When LuSi on O-terminated diamond(001) is calculated with r2SCAN, the interface energy E_int is -3.80 J m⁻².
We ran r2SCAN on the 197Au Mössbauer resonance in Y₅AuZn₂ (space group I4/mcm, #140) and found that its gold quadrupole splitting Δ is -0.18 mm/s, its electric field gradient Vzz at Au is -1.73 ×10²¹ V/m² and its gold electric field gradient (EFG) asymmetry parameter is 0.00.
We ran r2SCAN+U with HSE06's shift on amorphous B56La26Si18 oxide (remark: a learned potential made the glass) and found that its calculated optical band gap (Tauc) is 6.628 eV and its n at 633 nm is 1.690.
When Sr₂CaAg (space group P4mm, #99) is calculated with r2SCAN, the total DOS at the Fermi energy is 0.48 per eV per atom and the bare linear specific-heat coefficient γb is 4.52 mJ/(mol K²).
When S on N's site in Li8N2Se (space group I41md) (in the growth that favours it most) is calculated with r2SCAN with HSE06 band edges (remark: further charges may be stable), the formation energy with the Fermi level at midgap is 0.70 eV.
When Y₂ScNi₉ (space group R-3m, #166) is calculated with r2SCAN with spin–orbit coupling, the Y orbital magnetic moment (spin quantization axis along c) is -0.003 μ_B, the Sc orbital magnetic moment (spin quantization axis along c) is -0.006 μ_B, the Y orbital magnetic moment (spin quantization axis along a) is -0.003 μ_B and the Sc orbital magnetic moment (spin quantization axis along a) is -0.005 μ_B.
When Bi₂In₄S₉(101) (P2₁/m)/In₆S₇(101) (P2₁/m) is calculated with r2SCAN+rVV10 with HSE06 band edges (remark: this method missed its lab check), the conduction band discontinuity ΔEc (positive if higher in Bi₂In₄S₉) is 0.27 eV.
We ran HSE06 on Cd incorporated on the Si site in amorphous O-Hf-Si (16.7 at.% Hf and 16.7 at.% Si, balance O) (remark: this method missed its lab check; a learned potential made the glass; only 2 of 6 sites gave a value) and found that its standard deviation over sites of the vertical charge transition level above the VBM, charge -1 to 0 is 0.12 eV.
We ran r2SCAN+rVV10 on KTlHgSnTe₄ (space group I222, #23) and found that its one-dimensional rms displacement of K atoms at 0 K is 0.066 angstrom, its one-dimensional rms displacement of Tl atoms at 0 K is 0.051 angstrom, its one-dimensional rms displacement of Hg atoms at 0 K is 0.046 angstrom, its one-dimensional rms displacement of Sn atoms at 0 K is 0.041 angstrom and its one-dimensional rms displacement of Te atoms at 0 K is 0.044 angstrom.
We ran r2SCAN on Be₂PN₃ (space group Cmc2₁, #36) and found that its n (E ∥ a) is 2.080, its refractive index for light polarized along the b axis is 2.067 and its refractive index nc (E ∥ c) is 2.118.
When Mg₂Ir₂Ga (space group Immm, #71) is calculated with r2SCAN, the electric field gradient Vzz at Ir is -39.2 ×10²¹ V/m² and the iridium electric field gradient (EFG) asymmetry parameter is 0.25.
We ran r2SCAN+rVV10 with HSE06 band edges on Si incorporated on the Sb sublattice in BaSb₂F₁₂ (space group P-1, #2) (in the growth regime where the defect forms most readily) (remark: further charges may be stable) and found that its formation energy with the Fermi level at midgap is 0.41 eV.
We ran r2SCAN+rVV10 on Cs₂NbI₂Br₄ (space group I4/mmm, #139) and found that its mean atoms-in-molecules (AIM) basin volume for Cs is 38.0 Å³, its mean atoms-in-molecules (AIM) basin volume for Nb is 13.9 Å³, its mean atoms-in-molecules (AIM) basin volume for I is 46.1 Å³ and its mean atoms-in-molecules (AIM) basin volume for Br is 37.8 Å³.
We ran vdW-DF3-opt2 on Bi₄GeTe₇ (space group P-3m1, #164) and found that its calculated VBM–CBM gap is 0.4 eV. Experimentally, it has a band gap of 0.21 eV (electrical resistivity).
When Zr₃Co₂RuGa₃ (space group P-62m, #189) is calculated with r2SCAN, the mean spins by Hirshfeld partitioning (Co) is 0.96 μB.
We ran r2SCAN with HSE06 band edges on Nb incorporated on the Ti sublattice in rutile TiO₂ (in the growth regime where the defect forms most readily) (remark: further charges may be stable) and found that its formation energy with the Fermi level at midgap is -1.19 eV.